Simulation summary

Zn-doped polar orthorhombic Hf0.5Zr0.5O2 (Pca2₁) with Zn on 3.12% of cation sites and charge-compensating vacancies on 1.56% of O sites, (111)-oriented film at +2% epitaxial strain, biaxial, one Zr16Hf15ZnO63 special quasirandom structure, uniform switching through the t-phase by HSE06 on r2SCAN+rVV10 geometries (remark: the tetragonal structure is distorted) => calculated band gap Eg (at the transition state) 5.51 eV